First-principles data

MoCo4Pt in F-43m by PBEsol => lowest Γ-point phonon frequency excluding acoustic modes (imaginary reported as negative) 83.74 1/cm
tetragonal SrAgAs in I4_1md, No. 109 by PET-MAD-S 1.6 (machine-learned potential) => lowest Γ-point phonon frequency excluding acoustic modes (imaginary reported as negative) 53.16 1/cm
Ti4Rh4Bi3As in P-43m by SOGGA => lowest Γ-point phonon frequency excluding acoustic modes (imaginary reported as negative) 76.26 1/cm, photon energy at which the absorption coefficient reaches 10 μm⁻¹ 1.563 eV, spectral reflectance at 589 nm 63.69 %, n(589 nm) 5.417, extinction coefficient k at 589 nm 4.301, n(193 nm) 1.211
tetragonal LiCdBN2 in I-4m2, No. 119 by LDA => lowest Γ-point phonon frequency excluding acoustic modes (imaginary reported as negative) 161.5 1/cm